TaNiAl2, (110) film, about 8 Å thick (on the ordered crystal's own axes), with Ge for the outermost Al / r2SCAN / workfunction: 4.18 eV
MgAu2Ga (P6_3/mmc), substitutional In on the Ga site, 1 of 8 replaced / vdW-DF2 / electronic density of states near the Fermi level (within about 0.4 eV): 0.228 states/eV per atom
CrNi3Mo4B4 (Aem2) / r2SCAN / heat of formation: -0.20 eV atom⁻¹
V5GaGe2 (C2/c), neutral antisite Ge on the Ga sublattice, 32-site supercell / SG4 / electronic density of states near the Fermi level (within about 0.4 eV): 0.832 states/eV per atom
PtAg5, (10-10) film, about 13 Å thick ({11-20} on the underlying hexagonal axes), with Hg for the outermost Ag / HISS / calculated VBM–CBM gap: 0.00 eV
Cu8Ni4InSn3 (I4mm) / PET-OMat-S (machine-learned potential) / heat of formation: -0.05 eV atom⁻¹
TiCoAl (P-62m), (10-10) surface, 19.9 Å thick film / PET-OMat-S (machine-learned potential) / E_surf: 1.90 J/m²
A15 Ti3Pt, substitutional Ir on the Pt site, 1 of 8 replaced / rVV10 (remark: doubtful: it includes the strain energy of another functional's geometry) / substitution energy E_sub: 0.21 eV
D019 Fe3Ge (P6_3/mmc), (10-10) surface, 4.4 Å thick film / PBEsol+DMFT / calculated VBM–CBM gap: 0.00 eV
Cr3Si4 (I4/mmm), (110) surface, 10.7 Å thick film / r2SCAN / mean nearest-neighbour distance: 2.406 Å / height difference between the highest and lowest nuclei in the film: 8.798 Å / shortest nearest-neighbor distance: 2.355 Å
In3Al3P4Sb2 (P1) / r2SCAN / lattice constant a: 4.157 Å / b-axis length: 6.853 Å / c-axis lattice parameter: 11.05 Å
ScNbRuRh (F-43m), neutral Ru vacancy, 32-atom cell / r2SCAN / electronic density of states near the Fermi level (within about 0.4 eV): 0.757 states/eV per atom
CrB-type MnB / SOGGA / calculated VBM–CBM gap: 0.00 eV; vs measured: MnB (Pnma): band gap = 0 eV (a metal, no gap)
V3PdCu (I4mm), (110) surface, 8.5 Å thick film / optPBE-vdW / electronic density of states near the Fermi level (within about 0.2 eV): 1.039 states/eV per atom
NiCu (R-3m) / LDA / net spin moment: 0.19 Bohr magnetons per atom
RbKCl2 (Fm-3m), (110) surface, 8.1 Å thick film / r2SCAN / calculated lowest direct band-gap energy E_dir: 4.973 eV
BiIn2SbTe6 (Pm), nanosheet, 1 ML / rVV10 (remark: doubtful) / electron affinity (EA): 4.91 eV
Ti3Ta2NbGe4 (Amm2) / OFR2 (remark: doubtful: it includes the strain energy of another functional's geometry) / E_mix (ref. Ti3Ta3Ge4 and Ti3Nb3Ge4, both Amm2): -8.110 meV atom⁻¹
Fe2Al (I4_1/amd), (110) surface, 3.8 Å thick film / HISS / calculated VBM–CBM gap: 0.00 eV
Zr2N (P-3m1), neutral interstitial C, 27-site supercell / EV93 / electronic density of states near the Fermi level (within about 0.4 eV): 0.632 states/eV per atom
monoclinic NaSbS2 (C2/c), (001) surface, 5.7 Å thick film / HSE06 / electron affinity (EA): 3.67 eV
In2Ga3Sb5 (I-4m2), (100) surface, 4.4 Å film / PBEsol / electron affinity (EA): 4.00 eV
Ti4CrGe3 (I4/mcm) / PBEsol (remark: without LO-TO splitting) / highest phonon wavenumber at q = 0 (without LO–TO splitting): 346 cm-1
Co3Ga2Al (P4/mmm), neutral interstitial O, 24-site supercell / PBEsol / electronic density of states near the Fermi level (within about 0.4 eV): 0.581 states/eV per atom